{"compound": "I–Ir pair (neutral atoms, isolated)", "system": "positive sign corresponds to δ+ on Ir, lowest electronic state obtained", "method": "scalar-relativistic r2SCAN", "electric dipole moment at an internuclear distance of 0.9 Å [D]": -4.11, "electric dipole moment at an internuclear distance of 1 Å [D]": -2.74, "electric dipole moment at an internuclear distance of 1.1 Å [D]": -1.27, "electric dipole moment at an internuclear distance of 1.2 Å [D]": -1.51, "electric dipole moment at an internuclear distance of 1.3 Å [D]": -0.74, "electric dipole moment at an internuclear distance of 1.4 Å [D]": -0.25}
{"compound": "gaseous Si(OMe)(OEt)", "system": "name: ethoxo(methoxo)silicon", "method": "ωB97M-V without VV10//ωB97X-D3(BJ)", "dipole moment [D]": 1.75}
{"compound": "gaseous CH3", "method": "ωB97X-D3(BJ)", "dipole moment [D]": 0.00}
{"compound": "K–I pair (neutral atoms, isolated)", "system": "positive sign corresponds to δ+ on I, lowest electronic state obtained", "method": "scalar-relativistic r2SCAN", "electric dipole moment at an internuclear distance of 0.25 Å [D]": 1.53, "electric dipole moment at an internuclear distance of 0.3 Å [D]": 0.66, "electric dipole moment at an internuclear distance of 0.35 Å [D]": -3.86, "electric dipole moment at an internuclear distance of 0.4 Å [D]": -4.20, "electric dipole moment at an internuclear distance of 0.45 Å [D]": -4.61, "electric dipole moment at an internuclear distance of 0.5 Å [D]": -4.89}
{"compound": "gaseous BiMe2(iPr)", "method": "PBE0-D3(BJ)", "dipole moment [D]": 0.22, "HOMO eigenvalue [eV]": -6.33, "computed energy difference between the LUMO and the HOMO [eV]": 6.14, "ZPE correction to the electronic energy [kJ mol⁻¹]": 431.6, "standard molar entropy at 298 K [J/(mol K)]": 431, "calculated harmonic wavenumber of the strongest IR absorption band [1/cm]": 3015}
{"compound": "Zr–Nb pair (neutral atoms, isolated)", "system": "positive sign corresponds to δ+ on Nb, lowest electronic state obtained", "method": "scalar-relativistic r2SCAN", "electric dipole moment at an internuclear distance of 0.3 Å [D]": -0.52, "electric dipole moment at an internuclear distance of 0.35 Å [D]": 0.53, "electric dipole moment at an internuclear distance of 0.4 Å [D]": 1.28, "electric dipole moment at an internuclear distance of 0.45 Å [D]": 0.20, "electric dipole moment at an internuclear distance of 0.5 Å [D]": 0.22, "electric dipole moment at an internuclear distance of 0.6 Å [D]": 0.10}
{"compound": "gaseous Si(CH3)3(NHSi(OSiH3)3)", "method": "ωB97X-D3(BJ)", "dipole moment [D]": 1.21}
{"compound": "gaseous Zn(N(CH3)2)(C2H5)", "method": "PBE0-D3(BJ)", "electric dipole moment [D]": 0.54, "energy of the highest occupied molecular orbital (HOMO) [eV]": -5.54, "computed ε_LUMO − ε_HOMO [eV]": 5.17, "zero-point correction [kJ mol⁻¹]": 382.5, "standard molar entropy at 298 K [J/(mol K)]": 412}
{"compound": "gaseous TiCpCl3", "system": "name: trichloro(cyclopentadienyl)titanium", "method": "ωB97M-V without VV10//ωB97X-D3(BJ)", "dipole moment [D]": 4.60}
{"compound": "gaseous TiF4(NH3)", "method": "PBE0-D3(BJ)", "dipole moment [D]": 5.28, "HOMO eigenvalue [eV]": -10.16, "computed energy difference between the LUMO and the HOMO [eV]": 7.89, "ZPE correction to the electronic energy [kJ mol⁻¹]": 126.5, "standard molar entropy at 298 K [J/(mol K)]": 371, "calculated harmonic wavenumber of the strongest IR absorption band [1/cm]": 768}
{"compound": "gaseous Mo(iPr-amd)(C5Me5)(NtBu)", "system": "from the crystal with space group P212121, 4 formula units per primitive cell", "method": "rev-vdW-DF2", "dipole moment [D]": 2.00, "⟨Mo–N⟩ [angstrom]": 2.027, "⟨Mo–C⟩ [angstrom]": 2.360}
{"compound": "Lu–Pt pair (neutral atoms, isolated)", "system": "positive sign corresponds to δ+ on Pt, lowest electronic state obtained", "method": "scalar-relativistic r2SCAN", "electric dipole moment at an internuclear distance of 1 Å [D]": -4.73, "electric dipole moment at an internuclear distance of 1.1 Å [D]": -4.71, "electric dipole moment at an internuclear distance of 1.2 Å [D]": -4.62, "electric dipole moment at an internuclear distance of 1.3 Å [D]": -0.91, "electric dipole moment at an internuclear distance of 1.4 Å [D]": -1.14, "electric dipole moment at an internuclear distance of 1.5 Å [D]": -1.29}
{"compound": "gaseous Ta(NEtMe)5", "method": "PBE0-D3(BJ)", "dipole moment [D]": 0.83, "HOMO eigenvalue [eV]": -5.45, "computed energy difference between the LUMO and the HOMO [eV]": 5.16, "ZPE correction to the electronic energy [kJ mol⁻¹]": 1453.5, "standard molar entropy at 298 K [J/(mol K)]": 787, "calculated harmonic wavenumber of the strongest IR absorption band [1/cm]": 1022}
{"compound": "Ba–Pt pair (neutral atoms, isolated)", "system": "positive sign corresponds to δ+ on Pt, lowest electronic state obtained", "method": "scalar-relativistic r2SCAN", "electric dipole moment at an internuclear distance of 1.5 Å [D]": -6.31, "electric dipole moment at an internuclear distance of 1.6 Å [D]": -6.38, "electric dipole moment at an internuclear distance of 1.8 Å [D]": -6.48, "electric dipole moment at an internuclear distance of 2 Å [D]": -6.78, "electric dipole moment at an internuclear distance of 2.2 Å [D]": -7.37}
{"compound": "gaseous ZnCl2(NH3)", "method": "PBE0-D3(BJ)", "dipole moment [D]": 6.14, "HOMO eigenvalue [eV]": -8.21, "computed energy difference between the LUMO and the HOMO [eV]": 6.95, "ZPE correction to the electronic energy [kJ mol⁻¹]": 106.6, "standard molar entropy at 298 K [J/(mol K)]": 369, "calculated harmonic wavenumber of the strongest IR absorption band [1/cm]": 1203}
{"compound": "gaseous EtCpH", "system": "EtCpH: 1-ethylcyclopentadiene", "method": "PBE0-D3(BJ)", "electric dipole moment [D]": 0.83, "energy of the highest occupied molecular orbital (HOMO) [eV]": -6.03, "computed ε_LUMO − ε_HOMO [eV]": 5.59, "zero-point correction [kJ mol⁻¹]": 392.3, "standard molar entropy at 298 K [J/(mol K)]": 339}
{"compound": "gaseous PCl2(NCO)", "system": "name: dichloro(isocyanato)phosphine", "method": "ωB97M-V without VV10//ωB97X-D3(BJ)", "dipole moment [D]": 0.69}
{"compound": "gaseous MgC11H21NO3, the monomer of Mg2(dmamp)2(acac)2", "system": "from the crystal with space group P-1, 1 formula unit per primitive cell", "method": "rev-vdW-DF2", "dipole moment [D]": 4.99, "lowest harmonic wavenumber [1/cm]": 10}
{"compound": "gaseous Hf(NMe2)3(OiPr)", "method": "PBE0-D3(BJ)", "dipole moment [D]": 0.59, "HOMO eigenvalue [eV]": -5.83, "computed energy difference between the LUMO and the HOMO [eV]": 5.54, "ZPE correction to the electronic energy [kJ mol⁻¹]": 896.0, "standard molar entropy at 298 K [J/(mol K)]": 661, "calculated harmonic wavenumber of the strongest IR absorption band [1/cm]": 2963}
{"compound": "an isolated pair of neutral Cu and Xe atoms", "system": "lowest electronic state found, positive if the Xe end is positive", "method": "scalar-relativistic r2SCAN", "electric dipole moment at an internuclear distance of 2.2 Å [D]": 3.07, "electric dipole moment at an internuclear distance of 2.4 Å [D]": 2.81, "electric dipole moment at an internuclear distance of 2.6 Å [D]": 2.44}
{"compound": "gaseous [PbMe2]2", "method": "PBE0-D3(BJ)", "dipole moment [D]": 0.54, "HOMO eigenvalue [eV]": -6.04, "computed energy difference between the LUMO and the HOMO [eV]": 4.33, "ZPE correction to the electronic energy [kJ mol⁻¹]": 369.6, "standard molar entropy at 298 K [J/(mol K)]": 508, "calculated harmonic wavenumber of the strongest IR absorption band [1/cm]": 574}
{"compound": "Rb–Rh pair (neutral atoms, isolated)", "system": "positive sign corresponds to δ+ on Rh, lowest electronic state obtained", "method": "scalar-relativistic r2SCAN", "electric dipole moment at an internuclear distance of 2.2 Å [D]": -4.59}
{"compound": "gaseous [Y(NEtMe)3]2", "method": "PBE0-D3(BJ)", "dipole moment [D]": 0.28, "HOMO eigenvalue [eV]": -5.16, "computed energy difference between the LUMO and the HOMO [eV]": 4.72, "ZPE correction to the electronic energy [kJ mol⁻¹]": 1720.2, "standard molar entropy at 298 K [J/(mol K)]": 1002, "calculated harmonic wavenumber of the strongest IR absorption band [1/cm]": 2929}
{"compound": "gaseous GeMe(OH)3", "system": "name: trihydroxy(methyl)germane", "method": "ωB97M-V without VV10//ωB97X-D3(BJ)", "dipole moment [D]": 0.28}
{"compound": "gaseous RuH(chd)I(CO)2", "system": "chd: 1,3-cyclohexadiene", "method": "ωB97X-D3(BJ)", "remark": "a species has a lower, rearranged form", "dipole moment [D]": 5.53}
{"compound": "an isolated pair of neutral Be and La atoms", "system": "lowest electronic state found, positive if the La end is positive", "method": "scalar-relativistic r2SCAN", "electric dipole moment at an internuclear distance of 0.9 Å [D]": 2.13, "electric dipole moment at an internuclear distance of 1 Å [D]": 2.89, "electric dipole moment at an internuclear distance of 1.1 Å [D]": 3.59, "electric dipole moment at an internuclear distance of 1.2 Å [D]": 4.20, "electric dipole moment at an internuclear distance of 1.3 Å [D]": 4.70, "electric dipole moment at an internuclear distance of 1.4 Å [D]": 5.10}
{"compound": "gaseous InBr3(NCMe)", "system": "NCMe: acetonitrile", "method": "PBE0-D3(BJ)", "dipole moment [D]": 9.12, "HOMO eigenvalue [eV]": -7.83, "computed energy difference between the LUMO and the HOMO [eV]": 6.14, "ZPE correction to the electronic energy [kJ mol⁻¹]": 128.4, "standard molar entropy at 298 K [J/(mol K)]": 476, "calculated harmonic wavenumber of the strongest IR absorption band [1/cm]": 2435}
{"compound": "an isolated pair of neutral Sn and W atoms", "system": "lowest electronic state found, positive if the W end is positive", "method": "scalar-relativistic r2SCAN", "electric dipole moment at an internuclear distance of 0.9 Å [D]": 5.36, "electric dipole moment at an internuclear distance of 1 Å [D]": 5.51, "electric dipole moment at an internuclear distance of 1.1 Å [D]": 5.16, "electric dipole moment at an internuclear distance of 1.2 Å [D]": 2.50, "electric dipole moment at an internuclear distance of 1.3 Å [D]": 2.17, "electric dipole moment at an internuclear distance of 1.4 Å [D]": 1.81}
{"compound": "gaseous InH2(OiPr)", "system": "name: dihydrido(isopropoxo)indium", "method": "ωB97M-V without VV10//ωB97X-D3(BJ)", "dipole moment [D]": 1.56}
{"compound": "gaseous BH2(OEt)", "system": "name: ethoxyborane", "method": "ωB97M-V without VV10//ωB97X-D3(BJ)", "dipole moment [D]": 1.78}
{"compound": "gaseous Ta(NEt2)2", "system": "name: bis(diethylamido)tantalum", "method": "ωB97M-V without VV10//ωB97X-D3(BJ)", "dipole moment [D]": 0.67}
{"compound": "gaseous [Zr(SMe)4]2", "method": "PBE0-D3(BJ)", "dipole moment [D]": 2.82, "HOMO eigenvalue [eV]": -6.20, "computed energy difference between the LUMO and the HOMO [eV]": 3.97, "ZPE correction to the electronic energy [kJ mol⁻¹]": 826.3, "standard molar entropy at 298 K [J/(mol K)]": 868, "calculated harmonic wavenumber of the strongest IR absorption band [1/cm]": 386}